- freestanding (110)-oriented tetragonal HfO$_{2}$ (P42/nmc) thin film with a thickness of 6 cation layers, indexed on a 3.6 × 3.6 × 5.2 Å cell, with 4 H2O taken up on each face per 26 Å² cell: r2SCAN+rVV10 (remark: not checked against measurements; some molecules are loosely bound and turn easily; sensitive to the arrangement of H; the k-mesh can miss a band edge) bulk-referenced electron affinity (average of the two surfaces) 1.44 eV
- non-crystalline Ga-Zn oxide of metal composition Ga:Zn = 1:5, Zn atom (bonded to 4 O; 3.93 Å from the defect) at an O vacancy holding one H (charge +1; as H on metal; the missing O was bonded to 1 Ga and 2 Zn; nearest metals Ga at 1.9 Å, Zn at 2.0 Å, Zn at 2.6 Å, Zn at 2.8 Å and Zn at 2.9 Å): DFT-r2SCAN (remark: such values missed their lab check; a learned potential made the glass; includes a lasting rearrangement of the glass) ⁶⁷Zn quadrupole coupling constant (C_Q) 27.5 MHz, asymmetry parameter η of the electric field gradient tensor 0.62
- second transition state in the aqueous cleavage of the Si-Si bond of SiH(SiH3)2-SiH3 (a cluster model of silicon) by HF2⁻ with NH4⁺, 3 further explicit waters, etchant at 1 mol/L, its parts already together, associative path; at this point: Si-Si breaks and 2 H transfers: B3LYP-D4/C-PCM Si(central)–Si(leaving) bond length 3.523 Å, imag. freq. (abs. value) 619 cm-1
- beta-trisilicon tetranitride, S–vacancy pair moving on the N sublattice, path: the lowest for long-range travel, charge +2: DFT-HSE06 (remark: a rival form or path lies close; not checked against measurements) volume of migration, defined as +∂E$_{m}$/∂p 2.2 Å3, slope of migration energy vs. tensile biaxial strain in the (001) plane -219 meV/%, lower limit over orientations of the slope of hopping barrier versus tensile strain, uniaxial loading along [100] -251 meV/%, upper limit over orientations of the slope of hopping barrier versus tensile strain, uniaxial loading along [100] 150 meV/%
- gaseous InH2(OH)⁻, doublet, anion of: dihydrido(hydroxo)indium: ωB97X-D3(BJ) minimum In–H distance between central atom and ligand 1.784 Å, longest center-to-ligand In–H distance 1.800 Å, interatomic distance d(In-O) 2.096 Å, θ(H–In–H) 114 °, H-In-O bond angle (min.) 105 °, largest ∠H–In–O 106 °
- splitting of AlH(CH$_{3}$)Cl* into AlHCl* + CH$_{3}$* on the mixed aluminum/rhodium-terminated RhAl(110) surface: optB88-vdW//rev-vdW-DF2 (remark: this method puts whole depositions too far uphill; a bond is so stretched that an adsorbate may be little more than its pieces) Δ$_{r}$E for separately adsorbed species 0.33 eV
- beta-gallium sesquioxide in #12, $\mathrm{Pt_{Ga}}$, on the Ga site with 6 O neighbours at a mean 2.00 Å, net spin 1 μB at charge 0 and 0 μB at charge -1: DFT-r2SCAN (remark: one charge would lose its carrier to a band; the host also self-traps holes; such values missed their lab check) full width at half maximum of the emission band at 0 K for hole capture at charge -1 0.54 eV
- (0001) face of ruthenium with 25% of its hcp hollows filled by oxygen in a 2×2 superstructure, Cl atom (bonded to Mo, and to Ru of the surface) of intact adsorbed MoOCl4, coverage 0.99 per nm²: r2SCAN ΔSCF on r2SCAN+rVV10 geometries (remark: its lab check passed, but had no case like this; at best metastable, as a reacted form is lower) Cl 2p3/2 binding energy (referenced to the Fermi level, calibrated to one measured line) 197.89 eV
- the gas-phase reaction Ru(dmpd)2 + Si(OH)4 → Ru(OSi(OH)3)(dmpd) + Hdmpd, second reactant: a molecular model of a silanol, in a model with no Si-H; surface modeled: silica; Hdmpd: 2,4-dimethyl-1,3-pentadiene, dmpd: 2,4-dimethylpentadienyl: PBE0-D3(BJ)//ωB97X-D3(BJ) (remark: not checked against measurements; the saddle lies below the separated products; part of the path wasn't followed, so the barrier may be higher) enthalpic barrier at 298 K from infinitely separated reactants along the singlet reaction path 47.0 kJ mol⁻¹
- amorphous Al$_{2}$O$_{3}$ bearing 7.2 OH groups per square nanometer, N atom (in C12H31N4W; bonded to C and W; one of 2 alike) of reacted W(NtBu)2(NMe2)2 (turned into C12H31N4W (with H from the slab, on O)), coverage 0.45 per nm²: r2SCAN ΔSCF on r2SCAN+rVV10 geometries (remark: not checked against measurements; one small patch, and a learned potential made the glass; the surface is metastable, as it has a lower form; other products may be lower) core-level N 1s binding-energy shift (relative to N bonded to C and W in gaseous W(NtBu)2(NMe2)2) 0.54 eV, initial-state part of the N 1s shift (relative to N bonded to C and W in gaseous W(NtBu)2(NMe2)2) 1.10 eV, final-state (screening) part of the N 1s shift (relative to N bonded to C and W in gaseous W(NtBu)2(NMe2)2) -0.56 eV
- disilicon dinitride oxide (Si$_{2}$N$_{2}$O) in #36, $\mathrm{Ge_{Si}}$, charge -1, spin 1/2, about C1 symmetry, nucleus: N with 2 Si at 1.69 to 1.70 Å and 1 Ge at 1.89 Å, 1.89 Å from the atom with the most spin: DFT-HSE06 (remark: this charge is never the stable one) smallest-magnitude principal value of the ¹⁴N hyperfine tensor 23.1 MHz, ¹⁴N A-tensor eigenvalue of intermediate magnitude 23.2 MHz, largest-magnitude principal component of the nitrogen-14 hyperfine interaction 29.4 MHz, core-polarization contribution to the ¹⁴N isotropic hyperfine coupling constant -1.46 MHz
- amorphous InGaZnO$_{4}$ surface bearing 6.9 OH groups per nm², reaction [C6H6N]* + Hf(NMe2)4 → NMe2* + [C6H6N]Hf(NMe2)3 (Hf(NMe2)4 = tetrakis(dimethylamido)hafnium) at a full inhibitor layer of aniline (bound by aniline + OH* → C6H6N* + H2O; 4.3 per nm²), less one molecule per cell,, 1.16 nm² cell: r2SCAN+rVV10 (remark: not checked against measurements; may be too low, as electrons probably enter the slab's coarsely sampled conduction band; one patch of a glass that a learned potential made; the slab has a lower form) E$_{TS}$ − E(separated reactants) 1.63 eV, activation energy from the adsorbed state 2.54 eV, final-state energy with products adsorbed, relative to reactants at infinite separation 0.10 eV, E(separated products) − E(separated reactants) 0.52 eV
- hexagonal lanthanum sesquioxide in #164, $\mathrm{H_{i}}$–$\mathrm{H_{i}}$ pair, charge -1, spin 1/2, about C2 symmetry, nucleus: O with 4 La at 2.30 to 2.43 Å and 2 H at 2.46 to 2.55 Å, 2.46 Å from the atom with the most spin, mean of 2 alike: DFT-HSE06 (remark: this charge is never the stable one) smallest-magnitude principal value of the ¹⁷O hyperfine tensor -3.10 MHz, ¹⁷O principal hyperfine coupling constant (middle by magnitude) -3.26 MHz, principal component of A(¹⁷O) with the largest absolute value -30.6 MHz, core correction A$_{1c}$ to the ¹⁷O Fermi-contact hyperfine coupling 7.74 MHz
- clean W(110) surface, Mo(CO)6 adsorbed on a full inhibitor layer of butylphosphonic acid (bound by BuPO3H2 → PC4H10O3* + ½ H2; 5.4 per nm²), 1.48 nm² cell, gas at 10 Pa: transition-state theory on optB88-vdW//r2SCAN+rVV10 (remark: not checked against measurements; with estimated vibrations) base-10 logarithm of the equilibrium fractional coverage of the intact adsorbate at 250 °C, without reactions -6.8
- HfZrO4 in P21, Sb on Zr's site, an ordered alloy: DFT-r2SCAN antimony Bader net charge at a total defect charge of +1 3.04 e, antimony Bader net charge at a total defect charge of -1 2.07 e
- gas-phase ligand exchange Mo(N(CH3)2)4 + Al(CH3)2Cl → Mo(N(CH3)2)3Cl + Al(N(CH3)2)(CH3)2: ωB97X-D3(BJ) Mo–N interatomic distance for the bond that reacts in the first reactant 1.93 Å, Mayer bond order of the reacting Mo-N bond in the first reactant 0.96, Hirshfeld atomic charge on molybdenum in reactant 1 0.64 e, Al–Cl bond length (reacting bond, second reactant) 2.11 Å, MBO(Al–Cl) for the reacting bond in the second reactant 1.14, q(Al) (Hirshfeld, second reactant) 0.58 e
- [HfF$_{5}$(H$_{2}$O)$_{2}$]- in aqueous media, pentagonal bipyramidal, singlet: ωB97M-V/SMD//B3LYP-D4 with no outer waters HOMO level -11.881 eV, energy of the lowest unoccupied molecular orbital (which may be diffuse) 0.815 eV, solvation free energy (continuum model) -321.4 kJ mol⁻¹, electric dipole moment with respect to the center of mass 5.59 D
- layered hexagonal (held flat) AlN with Mg on 25% of the cation sites and Ta on 12.5% of the cation sites, stress-free, one quasi-random Al30Mg12Ta6N48 cell: HSE06 on r2SCAN+rVV10 geometries (remark: not checked against measurements) E$_{VBM}$ − E$_{VBM}$(wurtzite), aligned at the anions 0.10 eV, CBO with respect to the wurtzite phase (anion-aligned, positive if higher than in wurtzite) -0.67 eV
- amorphous indium gallium zinc oxide with an atomic ratio of In:Ga:Zn = 5:1:6, Zn atom (bonded to 4 O at 1.93 to 2.11 Å), defect-free, quenched sample 2: DFT-r2SCAN (remark: such values missed their lab check; a learned potential made the glass) ⁶⁷Zn quadrupole coupling constant (C_Q) -21.5 MHz, asymmetry parameter η of the electric field gradient tensor 0.81
- ZrO$_{2}$ (polar orthorhombic Pca2₁) doped with Y on 6.25% of the cation sublattice and charge-balanced by vacancies on 1.56% of O sites, (111) film at -3% biaxial strain, one quasi-random Zr30Y2O63 cell: r2SCAN+rVV10 (remark: not checked against measurements) unit-cell dimension a 5.207 Å, b lattice parameter 5.031 Å, cell parameter c 5.081 Å
- Sb dissolved interstitially in low-k organosilicate glass (SiCOH) with two CH3 groups for every three Si, charge 0, mean over cells: PBEsol on r2SCAN geometries (remark: not checked against measurements; the glass is a bond-switching model) barrier for 10 Å migration out of its deepest site 1.88 eV
- the transition state of the gas-phase reaction Si(CH3)3(OCH3) + HOSiH2OSiH2OH → Si(CH3)3(OSiH2OSiH2OH) + CH3OH, singlet path; second reactant: a molecular model of a pair of neighbouring silanols; surface modeled: silica: ωB97X-D3(BJ) unsigned imaginary frequency ν$_{i}$ 276 cm-1, sum of Hirshfeld charges on the atoms of the first reactant 0.17 e
- clean Mo(110) surface, F atom (in F5W; bonded to W) of the adsorbed product of the step WF6 → WF5* + F*, coverage 0.89 per nm²: RPBE ΔSCF on r2SCAN+rVV10 geometries (remark: not checked against measurements; the product may have lower forms; a charge-transfer final state, so the main line may lie higher) chemical shift of the fluorine 1s binding energy relative to fluorine bonded to tungsten in WF$_{6}$ vapour, corrected by adding the work function of the adsorbate-free surface -5.45 eV
- Al impurity at the Σ7 (321)[$\bar{1}$11] symmetric tilt grain boundary of face-centered cubic Rh, one solute atom per 0.81 nm²: DFT-r2SCAN (remark: only its sign was checked against measurements; the host has moments that may be an artifact) Δ(2γ_int) per solute atom in the Rice-Wang model, solute at its most stable site on either fracture surface (negative = embrittling) -0.28 eV, change in work of separation per unit area (solute at its most stable site on either fracture surface) -0.06 J/m^2
- methyl-functionalized amorphous SiO$_{2}$ (model of SiOCH) with 2.8 Si-CH$_{3}$/nm² and 1.4 OH/nm², reaction O-H* + SiH3Me → O-SiH2Me* + H2 (SiH3Me = methylsilane), 1.45 nm² cell: r2SCAN+rVV10 (remark: one patch of a glass that a learned potential made; the slab may have a lower form) Si-O distance of the bond formed in the reaction, in the product geometry 1.65 Å
- dissociative electron capture by gaseous AlCl₂(NiPr₂) to form the AlCl₂⁻ anion and neutral NiPr₂: PBE0-D3(BJ)//ωB97X-D3(BJ) (remark: not checked against measurements) thermodynamic energy threshold E$_{thr}$ at 0 K 1.50 eV
- aqueous B–O bond breaking by the OH⁻ ion in borosilicate glass modeled as the cluster [B(OH)$_{3}$-OSiH$_{3}$]⁻, 3 further explicit waters, etchant at 1 mol/L, dissociative path: ωB97M-V/SMD//B3LYP-D4 (remark: this method missed its lab check; continuum solvation is poor at so high a charge) largest free energy barrier at 25 °C measured from the reactants or any preceding minimum 58.9 kJ mol⁻¹, base-10 logarithm of the per-bond Eyring rate in s⁻¹ at 25 °C and an etchant concentration of 1 mol L⁻¹ 2.5, log10 of the dilute-limit bimolecular TST rate constant per bond in M⁻¹ s⁻¹ at 25 °C 2.5
- Si monovacancy near the interface between Si$_{4}$O$_{5}$N$_{2}$ and Si(001), 0.6 Å into the Si from interface 2, at a site bonded to 2 O + 2 Si, Fermi level at the VBM of Si, against Si: DFT-r2SCAN (remark: one site in one model; includes a wider rearrangement of the stack; not checked against measurements) formation energy of the defect with charge q = +2 3.92 eV, formation energy of the defect with charge q = 0 2.86 eV
- elementary step CH$_{2}$* + * → CH* + H* on Co(0001): r2SCAN+rVV10//rev-vdW-DF2 (remark: the same calculation in rev-vdW-DF2 missed its lab check) transition-state energy relative to the adsorbed reactant 0.37 eV
- nickel monoaluminide (NiAl) in #221, free-standing 0.79 nm diameter [100] nanowire, 12 atoms per repeat, as Al6Ni6: DFT-r2SCAN (remark: this method missed its lab check on elements' work functions; magnetic here, unlike the bulk, perhaps spuriously) work function Φ 4.38 eV
- dissociative electron capture by gaseous AlCl₂(OH₂) to give AlCl(OH₂) + Cl⁻: CCSD(T)//ωB97X-D3(BJ) (remark: not checked against measurements) thermodynamic energy threshold E$_{thr}$ at 0 K -0.03 eV
- gaseous ClCN, name: cyanogen chloride: CCSD(T)//ωB97X-D3(BJ) vertical IE 12.54 eV, adiabatic ionisation potential (AIP) 12.30 eV, AEA 0.91 eV